Q: What does r²SCAN give for PtLaSr$_{2}$O$_{6}$ in P2$_{1}$/c (at 300 K)?
A: The median heat-carrier MFP is 20 nm, the median group velocity of heat-carrying phonons is 2.5 km/s and the median lifetime of heat-carrying phonons is 7.0 ps.

Q: What does r²SCAN give for ZnPbF$_{6}$ in R$\bar{3}$?
A: The strongest infrared line wavenumber is 494 1/cm, the intensity of the strongest IR band is 613 km/mol, the IR intensity summed over all modes is 1758 km/mol and the ω$_{LO}$,max is 561 1/cm.

Q: What does r²SCAN give for TaCuS$_{3}$ in Pnma?
A: The rms displacement u$_{rms}$ of Cu along [100] at T = 298 K is 0.103 angstrom, the root mean square displacement (RMSD) of Cu along the crystallographic b axis at 298 K is 0.102 angstrom, the rms displacement of Cu along c at 298 K is 0.097 angstrom, the rms displacement u$_{rms}$ of Ta along [100] at T = 298 K is 0.092 angstrom, the root mean square displacement (RMSD) of Ta along the crystallographic b axis at 298 K is 0.072 angstrom and the rms displacement of Ta along c at 298 K is 0.082 angstrom.

Q: What does r²SCAN give for double perovskite ReBa$_{2}$LiO$_{6}$ (at 300 K)?
A: The cubic anharmonic force as a percentage of the harmonic force at classical thermal displacements is 17, the 100 × τ$_{4ph}$⁻¹/τ$_{total}$⁻¹ for heat-carrying modes is 14 and the percentage contribution of tunneling to thermal conductivity is 13.

Q: What does r²SCAN give for Ag$_{2}$SiS$_{3}$ in Cmc2$_{1}$?
A: The Fröhlich coupling constant α for electrons is 0.635, the binding energy of the electron polaron is 19 meV, the effective mass of the electron polaron is 0.27 m₀, the hole Fröhlich coupling constant is 1.53, the polaron binding energy for holes is 47 meV and the mean longitudinal optical phonon energy is 29 meV.

Q: What does r²SCAN give for MoHoB$_{4}$ in Pbam?
A: The Ho root mean square displacement (1D RMSD) at 298 K is 0.052 angstrom, the Mo root mean square displacement (1D RMSD) at 298 K is 0.043 angstrom and the B root mean square displacement (1D RMSD) at 298 K is 0.060 angstrom.

Q: What does r2SCAN+U give for V$_{3}$CdO$_{7}$ in Pnma?
A: The ΔH$_{f}$ is -2.3 eV atom⁻¹.

Q: What does HSE06 + SOC give for holes in hexagonal WC in P-6m2?
A: The maximum PF/τ at 300 K is 1.2 ×10¹⁰ W/(m K² s), the maximum PF/τ at 600 K is 5.8 ×10¹⁰ W/(m K² s) and the maximum PF/τ at 900 K is 13 ×10¹⁰ W/(m K² s).

Task: estimate the r²SCAN result for SrLaZnRuO6 in Pc.
Answer: vibrational Helmholtz free energy at 50 K 56 meV per atom, vibrational Helmholtz free energy at 100 K 54 meV per atom, vibrational Helmholtz free energy at 200 K 43 meV per atom, vibrational Helmholtz free energy at 298 K 24 meV per atom, vibrational Helmholtz free energy at 600 K -74 meV per atom and vibrational Helmholtz free energy at 1000 K -260 meV per atom

Task: estimate the r2SCAN+rVV10 result for ScOCl in Pmmn (at 300 K).
Answer: frequency at 50% cumulative lattice thermal conductivity 112 1/cm and frequency at 90% cumulative lattice thermal conductivity 387 1/cm

Task: estimate the HSE06 + SOC result for electron carriers in Sr$_{2}$SiO$_{4}$ in Fddd.
Answer: 300 K Seebeck coefficient when doped to 1e+18 carriers per cubic centimeter -385 uV/K, 300 K Seebeck coefficient when doped to 1e+19 carriers per cubic centimeter -196 uV/K and 300 K Seebeck coefficient when doped to 1e+20 carriers per cubic centimeter -60 uV/K

Q: What does PBEsol on HSE06 bands give for holes in anatase TiO$_{2}$ in I4$_{1}$/amd (remark: The power factor isn't converged with the carriers' mesh of wavevectors)?
A: The total density-of-states effective mass at 300 K is 4.0 m₀, the band-edge effective density of states at T = 300 K is 20 ×10¹⁹ per cm³, the S (model, 1e18 cm⁻³, 300 K) is 610 uV/K, the calculated maximum power factor S²σ at T = 300 K is 16 μW/(cm K²), the high-frequency dielectric constant is 5.40 and the static dielectric constant ε$_{0}$ is 52.6.